Relaxed structures from a DFT study of these cases:
- an O vacancy with 2 N in place of 2 O beside it near the interface of SiO2 on the polar faces of GaN
- an O vacancy near the interface of SiO2 on the polar faces of GaN

They can include metastable forms and reference structures, such as a clean host or a free molecule. Learned potentials proposed many of the starting structures, and made any amorphous part.

A periodic cell (Ga79H6N77O70Si33, charge +1, net moment 1 μB), relaxed in HSE06:
265
Lattice="11.4786 0 0 -0.4415 11.4701 0 0.483 -0.349 25.1699" pbc="T T T"
N 8.45 7.22 0.523
N 2.298 8.862 0.453
N 4.585 11.13 0.623
N 9.374 4.199 0.717
N 3.216 5.746 0.729
N 0.113 6.495 0.734
N 5.403 8.026 0.705
N 6.239 4.894 0.761
N 10.703 9.58 0.839
N 1.883 0.474 0.86
N 10.304 1.204 0.924
N 7.189 1.94 0.917
N 1.001 3.482 0.866
N 7.712 10.367 0.865
N 4.102 2.734 0.979
Ga 4.065 9.363 1.229
Ga 8.005 5.447 1.272
Ga 1.875 7.076 1.274
Ga 10.248 7.751 1.261
Ga 7.189 8.561 1.335
Ga 1.023 10.103 1.324
Ga 6.749 0.128 1.398
Ga 3.711 0.897 1.364
Ga 8.968 2.448 1.449
Ga 2.756 4.008 1.444
Ga 11.115 4.754 1.373
Ga 4.989 6.216 1.38
Ga 0.556 1.716 1.508
Ga 5.869 3.199 1.537
Ga 9.447 10.904 1.504
N 4.082 9.331 3.232
N 3.669 0.902 3.345
N 11.137 4.737 3.333
N 8.049 5.509 3.267
N 4.975 6.27 3.323
N 1.89 7.06 3.26
N 10.242 7.789 3.251
N 7.178 8.548 3.289
N 1.014 10.082 3.29
N 6.741 0.134 3.361
N 0.574 1.688 3.432
N 8.941 2.452 3.405
N 2.758 3.99 3.379
N 9.408 10.858 3.43
N 5.857 3.202 3.453
Ga 0.112 6.537 3.903
Ga 8.498 7.275 3.934
Ga 5.401 8.063 3.926
Ga 2.34 8.828 3.935
Ga 10.735 9.552 3.946
Ga 1.904 0.387 3.969
Ga 10.279 1.184 4.027
Ga 7.181 1.913 4.016
Ga 4.071 2.69 4.008
Ga 0.992 3.486 3.997
Ga 9.365 4.254 3.967
Ga 6.303 5.011 3.978
Ga 3.205 5.782 3.951
Ga 7.625 10.327 3.971
Ga 4.532 11.091 3.965
N 1.891 0.389 5.927
N 0.99 3.471 5.931
N 9.363 4.256 5.928
N 6.291 5.013 5.929
N 3.216 5.77 5.902
N 0.119 6.534 5.881
N 8.497 7.29 5.901
N 5.412 8.06 5.905
N 2.342 8.837 5.903
N 10.74 9.564 5.903
N 7.624 10.332 5.931
N 4.534 11.097 5.934
N 10.277 1.175 5.983
N 7.165 1.925 5.962
N 4.064 2.698 5.965
Ga 8.931 2.462 6.535
Ga 5.842 3.23 6.545
Ga 11.149 4.744 6.519
Ga 1.897 7.048 6.504
Ga 10.263 7.799 6.532
Ga 9.406 10.823 6.53
Ga 6.742 0.132 6.559
Ga 3.644 0.897 6.566
Ga 0.593 1.681 6.557
Ga 2.739 4.002 6.559
Ga 8.037 5.526 6.573
Ga 4.969 6.28 6.566
Ga 7.176 8.555 6.561
Ga 4.101 9.321 6.578
Ga 1.007 10.089 6.573
N 1.921 7.052 8.438
N 6.751 0.14 8.527
N 3.644 0.897 8.531
N 0.607 1.669 8.517
N 8.913 2.466 8.491
N 5.826 3.239 8.502
N 2.705 4.011 8.506
N 11.15 4.725 8.469
N 8.013 5.527 8.543
N 4.974 6.274 8.534
N 10.254 7.8 8.494
N 7.185 8.562 8.531
N 9.425 10.811 8.484
N 4.117 9.325 8.568
N 1.006 10.099 8.552
Ga 10.283 1.159 8.974
Ga 0.156 6.529 9
Ga 7.125 1.948 9.079
Ga 4.034 2.732 9.063
Ga 9.376 4.273 9.061
Ga 2.318 8.803 9.141
Ga 7.668 10.344 9.149
Ga 4.547 11.133 9.149
Ga 1.898 0.399 9.236
Ga 0.966 3.45 9.195
Ga 6.25 4.994 9.23
Ga 3.201 5.776 9.176
Ga 8.5 7.296 9.181
Ga 5.449 8.025 9.191
Ga 10.738 9.552 9.196
N 10.224 1.193 10.871
N 0.211 6.526 10.874
N 3.984 2.757 10.951
N 9.356 4.256 11.027
N 7.119 1.969 11.081
N 3.212 5.768 11.103
N 2.357 8.81 11.094
N 7.731 10.37 11.088
N 0.881 3.408 11.218
N 6.208 4.961 11.249
N 8.5 7.275 11.178
N 5.472 8.045 11.209
N 10.773 9.499 11.227
N 4.569 11.148 11.188
N 1.925 0.41 11.28
Ga 8.921 2.461 11.273
Ga 4.113 9.326 11.459
Ga 11.123 4.839 11.606
Ga 10.34 7.622 11.618
Ga 6.834 0.163 11.727
Ga 3.731 1.046 11.731
Ga 5.7 3.137 11.724
Ga 9.512 10.922 11.713
Ga 0.411 1.551 11.806
Ga 2.698 3.997 11.783
Ga 8.002 5.467 11.765
Ga 1.884 7.008 11.787
Ga 7.25 8.629 11.835
Ga 1.073 10.047 11.917
Ga 4.898 6.271 11.954
O 10.641 5.939 13.08
N 10.945 0.371 13.173
O 4.887 2.043 13.209
H 2.722 3.939 13.313
H 1.662 6.949 13.301
O 7.234 0.201 13.484
O 8.178 5.242 13.546
O 7.311 9.026 13.62
O 1.433 9.772 13.674
O 4.804 6.406 13.78
Si 9.603 5.467 14.238
Si 7.153 10.411 14.419
Si 10.279 0.356 14.652
Si 4.917 2.448 14.806
O 6.033 3.64 14.887
O 10.046 4.05 14.896
O 3.177 8.11 14.902
Si 2.366 9.503 14.942
O 3.512 10.67 14.954
O 8.655 10.843 15.031
Si 3.946 6.704 15.115
O 3.461 2.943 15.305
O 2.829 5.526 15.315
O 9.658 6.67 15.322
O 6.063 10.319 15.606
O 5.369 1.226 15.745
N 10.789 1.524 15.711
O 0.941 3.632 15.68
Si 2.484 4.076 15.926
Si 10.899 3.225 15.997
O 7.362 5.81 16.04
Si 4.695 11.111 15.975
Si 6.738 4.303 16.189
O 1.519 9.568 16.303
O 4.794 6.808 16.533
Si 8.541 6.865 16.465
O 7.844 3.267 16.738
O 8.24 8.454 16.653
O 10.501 9.891 16.856
O 5.579 4.454 17.307
O 10.285 3.385 17.494
O 2.613 4.132 17.507
Si 0.496 9.581 17.526
Si 9.021 9.612 17.496
O 4.25 10.793 17.486
O 8.075 10.911 17.698
Si 5.249 5.952 17.858
O 9.102 6.396 17.901
Si 8.756 3.188 18.083
O 0.511 8.15 18.296
O 0.909 10.782 18.541
O 6.584 6.427 18.691
O 8.569 1.775 18.813
Si 2.737 4.867 18.923
O 4.036 5.842 18.91
Si 4.868 -0.199 19.03
Si 7.996 0.276 19.007
O 9.401 9.179 19.01
O 8.283 4.327 19.135
Si 8.1 5.943 19.096
O 6.411 0.247 19.163
O 1.44 5.787 19.21
O 3.986 1.138 19.275
Si 0.97 7.285 19.599
O 2.914 3.643 19.937
O 4.011 10.023 19.998
Si 1.195 -0.144 20.07
O 2.239 8.041 20.241
O 1.645 1.395 20.275
Si 3.128 2.088 20.284
O 8.152 11.05 20.342
Si 9.44 10.086 20.364
O 8.575 6.606 20.474
O 10.695 11.09 20.482
O 11.206 7.116 20.642
Si 2.858 9.36 20.945
O 1.682 10.462 21.058
Si 9.753 7.348 21.308
O 9.475 8.935 21.476
O 3.959 2.185 21.659
O 5.344 0.047 22.355
O 3.236 8.915 22.463
Si 4.824 1.485 22.813
O 9.643 6.755 22.831
O 5.719 8.968 23.431
O 4.928 4.504 23.508
O 1.129 7.65 23.53
O 9.783 2.243 23.633
O 6.028 2.256 23.579
O 11.054 4.607 23.561
O 2.331 5.047 23.575
O 8.361 4.425 23.657
O 6.966 6.575 23.671
O 7.782 -0.241 23.834
O 1.113 1.18 23.751
O 4.265 6.928 23.826
O 8.313 8.643 23.845
Si 2.299 8.698 23.791
Ga 5.597 10.708 23.796
Ga 0.769 5.901 23.942
O 1.669 10.203 23.884
O 9.901 10.658 23.852
O 3.688 1.053 23.956
Ga 6.6 4.014 23.975
Si 8.518 7.058 23.954
Ga 10.847 0.9 24.117
Si 9.789 3.78 24.062
Si 3.777 5.395 24.102
Si 5.729 7.568 24.105
Si 2.313 0.283 24.271
Si 8.438 10.174 24.267
H 1.494 3.077 25.014
H 11.128 9.354 24.995
H 7.644 1.556 25.063
H 4.666 2.4 25.135

A periodic cell (Ga79H6N77O70Si33, charge +1, net moment 1 μB), relaxed in HSE06:
265
Lattice="11.4786 0 0 -0.4415 11.4701 0 0.483 -0.349 25.1699" pbc="T T T"
N 8.473 7.263 0.501
N 2.318 8.887 0.454
N 4.606 11.166 0.642
N 9.398 4.228 0.728
N 3.237 5.772 0.744
N 5.424 8.053 0.712
N 6.262 4.92 0.764
N 0.133 6.518 0.755
N 10.729 9.612 0.848
N 1.911 0.502 0.87
N 10.326 1.23 0.934
N 7.216 1.966 0.93
N 1.027 3.505 0.886
N 7.732 10.393 0.861
N 4.133 2.759 1
Ga 4.086 9.393 1.232
Ga 8.028 5.483 1.266
Ga 1.898 7.106 1.284
Ga 10.27 7.782 1.264
Ga 7.212 8.588 1.338
Ga 1.052 10.128 1.333
Ga 6.774 0.154 1.414
Ga 3.734 0.924 1.392
Ga 11.139 4.777 1.392
Ga 5.014 6.242 1.387
Ga 0.579 1.737 1.523
Ga 8.995 2.476 1.464
Ga 2.783 4.032 1.462
Ga 9.467 10.93 1.511
Ga 5.901 3.228 1.55
N 4.113 9.354 3.242
N 8.083 5.529 3.273
N 5.009 6.289 3.333
N 1.921 7.082 3.271
N 10.271 7.813 3.262
N 7.212 8.571 3.297
N 1.044 10.106 3.306
N 6.776 0.156 3.381
N 3.698 0.922 3.372
N 8.976 2.47 3.423
N 2.789 4.007 3.401
N 11.167 4.753 3.357
N 9.437 10.881 3.441
N 0.604 1.706 3.45
N 5.896 3.22 3.47
Ga 0.142 6.559 3.911
Ga 8.528 7.294 3.946
Ga 5.435 8.084 3.934
Ga 2.372 8.85 3.946
Ga 1.932 0.409 3.995
Ga 7.22 1.932 4.043
Ga 4.111 2.71 4.026
Ga 1.023 3.5 4.023
Ga 9.394 4.27 3.989
Ga 6.34 5.03 3.991
Ga 3.238 5.805 3.96
Ga 10.762 9.576 3.962
Ga 7.66 10.347 3.993
Ga 4.568 11.109 3.982
Ga 10.311 1.202 4.051
N 6.333 5.022 5.946
N 3.257 5.788 5.91
N 0.156 6.55 5.889
N 8.532 7.298 5.915
N 5.452 8.077 5.916
N 2.381 8.854 5.915
N 10.771 9.584 5.925
N 1.925 0.409 5.963
N 10.319 1.186 6.013
N 7.218 1.937 5.996
N 4.117 2.71 5.985
N 1.029 3.477 5.966
N 9.398 4.255 5.958
N 7.669 10.347 5.959
N 4.579 11.112 5.954
Ga 11.182 4.764 6.53
Ga 1.935 7.063 6.512
Ga 10.298 7.812 6.543
Ga 6.786 0.145 6.594
Ga 3.69 0.909 6.583
Ga 0.62 1.689 6.607
Ga 8.983 2.461 6.594
Ga 5.896 3.239 6.575
Ga 2.792 4.018 6.559
Ga 8.079 5.533 6.598
Ga 5.014 6.295 6.574
Ga 7.217 8.567 6.58
Ga 4.141 9.335 6.594
Ga 1.043 10.099 6.588
Ga 9.445 10.845 6.578
N 1.962 7.061 8.445
N 5.894 3.236 8.538
N 2.775 4.024 8.502
N 11.184 4.744 8.479
N 5.028 6.282 8.54
N 10.292 7.808 8.499
N 9.469 10.833 8.544
N 6.804 0.148 8.565
N 3.699 0.902 8.552
N 0.637 1.676 8.606
N 8.985 2.442 8.572
N 8.063 5.519 8.571
N 7.23 8.567 8.55
N 4.161 9.335 8.584
N 1.045 10.103 8.565
Ga 0.196 6.548 9.016
Ga 10.324 1.141 9.13
Ga 7.188 1.946 9.149
Ga 4.093 2.738 9.079
Ga 9.424 4.265 9.11
Ga 1.966 0.383 9.234
Ga 1.032 3.507 9.157
Ga 3.255 5.795 9.176
Ga 8.545 7.296 9.198
Ga 5.491 8.032 9.208
Ga 2.36 8.809 9.159
Ga 10.776 9.55 9.227
Ga 7.71 10.342 9.198
Ga 4.603 11.135 9.184
Ga 6.295 5.002 9.257
N 0.257 6.537 10.89
N 4.044 2.758 10.964
N 10.314 1.157 11.142
N 9.415 4.241 11.072
N 3.269 5.794 11.096
N 2.382 8.829 11.103
N 7.769 10.357 11.125
N 7.193 1.955 11.162
N 0.976 3.499 11.17
N 8.54 7.266 11.187
N 5.502 8.047 11.221
N 10.805 9.472 11.208
N 4.626 11.145 11.223
N 1.988 0.409 11.327
N 6.248 4.965 11.279
Ga 8.984 2.462 11.438
Ga 4.139 9.328 11.481
Ga 0.603 1.683 11.571
Ga 11.171 4.869 11.634
Ga 10.378 7.615 11.648
Ga 6.892 0.139 11.812
Ga 3.808 1.05 11.781
Ga 5.758 3.136 11.751
Ga 2.792 4.039 11.781
Ga 8.045 5.47 11.791
Ga 1.933 7.025 11.8
Ga 7.279 8.61 11.847
Ga 9.523 10.81 11.915
Ga 4.933 6.288 11.986
Ga 1.051 10.04 11.966
O 10.661 5.953 13.1
O 4.91 1.971 13.205
H 2.8 3.947 13.306
H 1.745 6.882 13.312
O 7.347 0.114 13.565
O 8.197 5.249 13.566
O 7.332 8.942 13.639
O 1.484 9.576 13.648
N 10.417 10.986 13.553
O 4.735 6.468 13.8
Si 9.644 5.38 14.25
Si 7.095 10.283 14.492
O 10.078 3.899 14.729
Si 4.909 2.392 14.803
O 5.998 3.609 14.842
Si 2.317 9.456 14.992
O 3.402 10.673 14.979
O 3.104 8.06 15.134
Si 9.975 11.247 15.149
Si 3.899 6.649 15.175
O 3.448 2.856 15.283
O 2.813 5.434 15.319
O 9.711 6.513 15.407
O 8.449 10.578 15.446
N 10.711 1.329 15.482
O 5.872 10.148 15.53
O 0.925 3.497 15.592
O 5.391 1.165 15.72
Si 10.883 2.952 15.812
Si 2.431 3.97 15.897
Si 4.62 11.07 15.974
O 7.366 5.715 16.073
Si 6.726 4.214 16.168
O 1.38 9.676 16.284
Si 8.548 6.768 16.492
O 10.387 10.154 16.55
O 7.82 3.139 16.639
O 4.791 6.686 16.564
O 8.196 8.345 16.588
Si 8.726 9.77 17.175
O 10.286 3.23 17.329
O 5.565 4.322 17.294
O 2.558 4.013 17.485
Si 0.331 9.697 17.476
O 4.207 10.822 17.504
O 7.561 10.779 17.696
Si 8.785 3.041 17.945
Si 5.22 5.804 17.876
O 9.074 6.377 17.959
O 0.342 8.238 18.192
O 0.671 10.881 18.517
O 8.562 1.637 18.699
O 6.548 6.25 18.733
O 9.459 9.496 18.651
Si 2.624 4.823 18.864
O 3.986 5.706 18.904
Si 4.725 -0.123 19.04
Si 7.778 0.256 18.995
O 8.315 4.175 19.014
O 1.364 5.837 18.998
Si 8.077 5.775 19.086
O 3.755 1.163 19.227
O 6.218 0.436 19.283
Si 0.87 7.311 19.446
O 2.674 3.653 19.963
O 3.885 10.082 19.988
Si 1.027 -0.136 20.096
O 2.152 8.052 20.086
Si 9.322 10.09 20.167
Si 2.97 2.105 20.302
O 7.984 10.973 20.271
O 1.504 1.379 20.388
O 8.55 6.362 20.502
O 11.148 7.091 20.529
O 10.537 11.09 20.529
Si 2.738 9.341 20.874
O 1.516 10.389 21.003
Si 9.69 7.268 21.207
O 9.287 8.828 21.153
O 3.91 2.197 21.615
O 5.297 0.074 22.372
O 3.16 8.853 22.367
Si 4.8 1.536 22.784
O 9.644 6.82 22.785
O 6.033 2.299 23.518
O 4.938 4.542 23.52
O 5.673 9.019 23.462
O 9.802 2.278 23.646
O 11.053 4.66 23.564
O 2.338 5.09 23.592
O 1.098 7.7 23.574
O 8.373 4.459 23.669
O 6.975 6.627 23.661
O 7.788 -0.196 23.841
O 1.126 1.201 23.767
O 4.268 6.964 23.84
Si 2.311 8.717 23.767
O 8.318 8.697 23.798
Ga 5.6 10.768 23.803
Si 8.532 7.112 23.924
O 1.769 10.253 23.863
O 9.914 10.689 23.85
O 3.688 1.156 23.968
Ga 6.611 4.037 23.966
Ga 0.775 5.939 23.959
Ga 10.861 0.928 24.122
Si 9.803 3.815 24.071
Si 3.787 5.429 24.117
Si 5.734 7.608 24.111
Si 2.345 0.329 24.282
Si 8.446 10.215 24.26
H 1.52 3.102 25.034
H 11.154 9.379 25.002
H 7.68 1.578 25.075
H 4.679 2.414 25.154

A periodic cell (Ga79H6N77O70Si33), relaxed in HSE06:
265
Lattice="11.4786 0 0 -0.4415 11.4701 0 0.483 -0.349 25.1699" pbc="T T T"
N 8.449 7.218 0.519
N 2.298 8.861 0.45
N 4.583 11.127 0.624
N 9.371 4.197 0.715
N 3.214 5.745 0.728
N 0.11 6.494 0.729
N 5.401 8.022 0.705
N 6.237 4.891 0.759
N 10.701 9.577 0.837
N 1.881 0.472 0.858
N 10.301 1.202 0.921
N 7.185 1.938 0.916
N 0.999 3.48 0.863
N 7.709 10.364 0.864
N 4.099 2.731 0.978
Ga 4.063 9.36 1.23
Ga 8.002 5.446 1.271
Ga 1.872 7.076 1.273
Ga 10.245 7.748 1.26
Ga 7.187 8.558 1.334
Ga 1.021 10.1 1.323
Ga 6.747 0.125 1.4
Ga 3.707 0.894 1.366
Ga 8.965 2.446 1.448
Ga 2.753 4.006 1.444
Ga 11.113 4.753 1.371
Ga 4.986 6.213 1.381
Ga 0.553 1.713 1.507
Ga 5.866 3.197 1.537
Ga 9.445 10.901 1.503
N 10.237 7.784 3.249
N 4.077 9.327 3.231
N 3.664 0.898 3.344
N 11.132 4.732 3.329
N 8.044 5.504 3.264
N 4.97 6.265 3.322
N 1.885 7.056 3.257
N 7.174 8.544 3.287
N 1.01 10.078 3.287
N 6.736 0.13 3.36
N 0.57 1.684 3.429
N 8.937 2.447 3.402
N 2.753 3.986 3.377
N 9.404 10.854 3.427
N 5.851 3.199 3.451
Ga 0.107 6.532 3.906
Ga 8.493 7.271 3.937
Ga 5.397 8.058 3.93
Ga 2.334 8.824 3.938
Ga 10.73 9.548 3.948
Ga 1.899 0.383 3.973
Ga 10.274 1.179 4.03
Ga 7.176 1.909 4.019
Ga 4.065 2.686 4.013
Ga 0.986 3.482 3.999
Ga 9.361 4.25 3.968
Ga 6.299 5.006 3.982
Ga 3.2 5.778 3.955
Ga 7.621 10.323 3.974
Ga 4.527 11.087 3.969
N 1.884 0.382 5.927
N 0.983 3.464 5.929
N 9.356 4.25 5.924
N 6.284 5.006 5.929
N 3.209 5.763 5.902
N 0.113 6.526 5.879
N 8.489 7.283 5.898
N 5.404 8.054 5.904
N 2.335 8.832 5.901
N 10.734 9.557 5.899
N 7.617 10.326 5.929
N 4.527 11.092 5.933
N 10.27 1.168 5.979
N 7.157 1.919 5.959
N 4.056 2.692 5.965
Ga 8.924 2.457 6.539
Ga 11.141 4.736 6.527
Ga 1.89 7.042 6.509
Ga 10.256 7.793 6.537
Ga 9.4 10.816 6.537
Ga 6.735 0.127 6.567
Ga 3.636 0.89 6.575
Ga 0.586 1.675 6.565
Ga 5.835 3.222 6.553
Ga 2.73 3.995 6.568
Ga 8.032 5.518 6.58
Ga 4.962 6.274 6.572
Ga 7.17 8.549 6.567
Ga 4.093 9.316 6.584
Ga 0.998 10.084 6.583
N 1.913 7.046 8.436
N 6.743 0.133 8.529
N 3.634 0.889 8.533
N 0.598 1.662 8.516
N 8.902 2.459 8.483
N 5.817 3.23 8.504
N 2.693 4.002 8.51
N 11.14 4.712 8.47
N 8.005 5.518 8.544
N 4.966 6.266 8.533
N 10.245 7.79 8.488
N 7.176 8.555 8.529
N 9.419 10.801 8.481
N 4.108 9.32 8.566
N 0.995 10.092 8.554
Ga 10.272 1.152 8.984
Ga 0.146 6.52 9.003
Ga 7.12 1.942 9.092
Ga 4.024 2.723 9.072
Ga 9.367 4.261 9.076
Ga 0.953 3.438 9.217
Ga 6.242 4.985 9.238
Ga 3.191 5.768 9.182
Ga 8.492 7.288 9.19
Ga 5.439 8.02 9.198
Ga 2.307 8.797 9.15
Ga 10.728 9.537 9.216
Ga 7.664 10.337 9.159
Ga 4.539 11.126 9.161
Ga 1.886 0.392 9.254
N 10.208 1.184 10.863
N 0.206 6.51 10.868
N 3.974 2.749 10.956
N 9.344 4.245 11.038
N 7.11 1.963 11.084
N 3.202 5.759 11.104
N 2.343 8.806 11.097
N 7.723 10.36 11.086
N 0.866 3.395 11.233
N 6.198 4.951 11.248
N 8.486 7.267 11.17
N 5.456 8.038 11.205
N 10.761 9.47 11.228
N 4.56 11.14 11.193
N 1.915 0.404 11.279
Ga 8.916 2.445 11.303
Ga 4.098 9.319 11.476
Ga 11.113 4.832 11.619
Ga 6.831 0.152 11.737
Ga 3.717 1.038 11.742
Ga 5.69 3.127 11.739
Ga 10.33 7.59 11.652
Ga 2.683 3.987 11.792
Ga 7.99 5.464 11.775
Ga 1.872 7.002 11.785
Ga 7.238 8.622 11.838
Ga 9.504 10.911 11.752
Ga 0.377 1.523 11.864
Ga 1.047 10.048 11.933
Ga 4.889 6.262 11.956
O 10.596 6 13.05
N 10.937 0.329 13.155
O 4.88 2.048 13.217
H 2.73 3.944 13.32
H 1.648 6.939 13.299
O 7.242 0.205 13.482
O 8.16 5.272 13.553
O 7.257 9.018 13.612
O 1.479 9.779 13.67
O 4.812 6.387 13.778
Si 9.596 5.48 14.243
Si 7.205 10.418 14.416
Si 10.3 0.445 14.684
Si 4.909 2.465 14.817
O 10.075 4.074 14.842
O 6.025 3.658 14.887
O 3.203 8.108 14.877
Si 2.401 9.505 14.944
O 8.722 10.784 14.944
O 3.552 10.665 14.96
Si 3.955 6.697 15.114
O 3.455 2.957 15.308
O 2.832 5.533 15.318
O 9.653 6.694 15.315
O 6.113 10.35 15.613
O 0.929 3.666 15.686
O 5.37 1.242 15.751
N 10.648 1.548 15.755
Si 2.454 4.083 15.926
Si 10.879 3.156 15.961
Si 4.738 11.121 15.974
O 7.364 5.824 16.05
Si 6.747 4.31 16.19
O 1.56 9.552 16.309
O 4.801 6.817 16.532
Si 8.545 6.885 16.464
O 8.236 8.471 16.648
O 7.844 3.274 16.729
O 10.531 9.853 16.848
O 5.586 4.465 17.31
O 10.298 3.55 17.467
O 2.631 4.146 17.509
Si 0.518 9.57 17.517
Si 9.04 9.629 17.471
O 4.293 10.797 17.489
O 8.096 10.925 17.681
Si 5.26 5.962 17.856
O 9.106 6.436 17.906
Si 8.812 3.225 18.041
O 0.541 8.142 18.298
O 0.935 10.766 18.539
O 6.588 6.444 18.697
O 8.622 1.81 18.79
Si 2.755 4.875 18.921
O 4.048 5.858 18.912
Si 4.917 -0.189 19.027
Si 8.043 0.319 18.975
O 9.415 9.197 18.995
O 8.281 4.34 19.115
Si 8.106 5.95 19.086
O 6.453 0.277 19.16
O 1.462 5.79 19.248
O 4.019 1.139 19.28
Si 0.989 7.292 19.607
O 2.948 3.65 19.937
O 4.055 10.031 20.001
Si 1.222 -0.141 20.056
O 1.663 1.404 20.252
Si 3.147 2.092 20.269
O 2.255 8.06 20.252
Si 9.457 10.101 20.345
O 8.192 11.093 20.322
O 8.584 6.607 20.474
O 10.733 11.077 20.495
O 11.22 7.14 20.651
Si 2.889 9.379 20.939
O 1.728 10.494 21.056
Si 9.756 7.363 21.295
O 9.464 8.948 21.464
O 3.96 2.183 21.661
O 5.347 0.044 22.358
O 3.25 8.929 22.467
Si 4.823 1.482 22.81
O 9.649 6.768 22.827
O 5.723 8.967 23.437
O 4.925 4.499 23.511
O 1.137 7.649 23.525
O 9.782 2.242 23.633
O 6.026 2.253 23.583
O 11.052 4.607 23.561
O 2.329 5.046 23.576
O 8.359 4.423 23.655
O 6.968 6.573 23.67
O 7.781 -0.239 23.836
O 1.112 1.182 23.753
O 4.267 6.924 23.824
O 8.309 8.645 23.845
Si 2.303 8.702 23.783
Ga 5.596 10.707 23.799
Ga 0.766 5.903 23.936
Si 8.522 7.06 23.947
O 1.661 10.202 23.883
O 9.9 10.657 23.855
O 3.688 1.048 23.956
Ga 6.598 4.011 23.973
Ga 10.846 0.898 24.114
Si 9.787 3.779 24.06
Si 3.775 5.393 24.102
Si 5.731 7.565 24.105
Si 2.311 0.281 24.268
Si 8.436 10.174 24.265
H 1.492 3.075 25.011
H 11.126 9.352 24.993
H 7.639 1.553 25.062
H 4.664 2.396 25.134
